First-principles data

The reaction N-H* + MoCl5 → N-MoCl4* + HCl on NH2- and H-passivated Si(100)-(2×1) with one of each on every dimer and the NH2 groups lined up on a single side of the row (simulation cell cross-section 1.18 nm²) was studied in r²SCAN+rVV10 (remark: not checked against measurements; other bonds change too; the adsorbed by-product has given its proton to another atom), where its reaction energy (from the separated reactants to the adsorbed products) equals -1.63 eV and its desorption energy of the gaseous product equals 1.05 eV.
The reaction Si(NCO)4 → Si(NCO)3* + NCO* at a full inhibitor layer of butanethiol (bound by BuSH → C4H9S* + ½ H2; 5.9 per nm²), less one molecule per cell, on clean molybdenum (110) surface (simulation cell cross-section 1.54 nm²) was studied in r²SCAN+rVV10 (remark: not checked against measurements; the inhibitors move aside, over an unknown barrier), where its reaction energy (from the separated reactants to the adsorbed products) equals -1.12 eV.
The reaction Mo(cht)(CO)3 → Mo(cht)(CO)2* + CO* (Mo(cht)(CO)3 = tricarbonyl(cycloheptatriene)molybdenum) at a full inhibitor layer of ethanol (bound by EtOH → C2H5O* + ½ H2; 6.7 per nm²) on clean tungsten (110) surface (simulation cell cross-section 1.48 nm²) was studied in optB88-vdW//r²SCAN+rVV10 (remark: not checked against measurements; a spectator ligand has slipped on or left its metal; other bonds change too; the inhibitors move aside, over an unknown barrier), where its reaction energy (from the separated reactants to the adsorbed products) equals 0.72 eV.
The reaction O-H* + Hf(NMe2)4 → O-Hf(NMe2)3* + HNMe2 (Hf(NMe2)4 = tetrakis(dimethylamido)hafnium) at a full inhibitor layer of butanethiol (bound by BuSH + OH* → C4H9S* + H2O; 3.8 per nm²), less one molecule per cell, on disordered RuO2 layer on Ru(0001), with 3.8 OH per nm² (a model of ruthenium's native oxide) (1.57 nm² cell) was studied in optB88-vdW//r²SCAN+rVV10 (remark: not checked against measurements; its electronic state is in doubt; one patch of a glass that a learned potential made; the reference layer relaxed to a lower form), where its reaction energy (from the separated reactants to the adsorbed products) equals -1.00 eV.